{"compound": "MgO(100) with each replaced O exchanged for 2 F, 11.4 per nm², starting from the bare surface", "system": "recoil ejection of MgF4 from the surface, kick along the outward normal to the group MgF4 as a whole with ligands that it shared with its neighbours, which has 1 Mg-F and 7 F-Mg bonds to the surface and whose Mg lies 0.45 Å below the highest atom, 1.41 nm² cell at 0 K, one trajectory after a recoil of 23.88 eV", "method": "r2SCAN molecular dynamics", "remark": "the fragment may still share charge with the slab where its flight was stopped", "instantaneous restoring force experienced by the MgF₄ moiety at time 7.95 fs [eV/Å]": 6.46, "instantaneous restoring force experienced by the MgF₄ moiety at time 15.8 fs [eV/Å]": 6.73, "instantaneous restoring force experienced by the MgF₄ moiety at time 24.54 fs [eV/Å]": 5.76, "instantaneous restoring force experienced by the MgF₄ moiety at time 34.27 fs [eV/Å]": 4.83, "instantaneous restoring force experienced by the MgF₄ moiety at time 44.66 fs [eV/Å]": 4.11, "instantaneous restoring force experienced by the MgF₄ moiety at time 57.92 fs [eV/Å]": 3.34}